DFT results

amorphous InGaZnO4 of low density (5.24 g/cm³), Ga atom (neighbours O at 1.79, 1.81 and 1.85 Å; H at 1.69 Å; nearest metal Ga at 3.02 Å; 1.69 Å from the defect) at an O vacancy holding one H (charge -1; as H on metal; the missing O was bonded to 2 Ga and 1 Zn; nearest metals Ga at 1.7 Å, Ga at 1.8 Å, Zn at 3.1 Å, Zn at 3.3 Å and In at 3.4 Å) / LAK on r2SCAN geometries (remark: such values missed their lab check; a learned potential made the glass; metals trap two of the electrons, and in HSE06 such forms are almost never as stable as charge +1) / ⁷¹Ga C_Q -15.3 MHz / electric field gradient asymmetry parameter 0.73
a-InGaZnO (In:Ga:Zn = 1:3:2), Ga atom (bonded to 4 O; to 5 O without the defect; 2.42 Å from the defect) at an O vacancy holding one H (charge -1; as H on metal; the missing O was bonded to 1 In and 3 Ga; nearest metals Ga at 1.8 Å, Ga at 2.2 Å, In at 2.2 Å, Ga at 2.4 Å and Ga at 3.0 Å) / HSE06 on r2SCAN geometries (remark: such values missed their lab check; a learned potential made the glass; metals trap two of the electrons, and in HSE06 such forms are almost never as stable as charge +1; includes a lasting rearrangement of the glass; the sign means little, as η is near 1) / ⁷¹Ga C_Q 14.6 MHz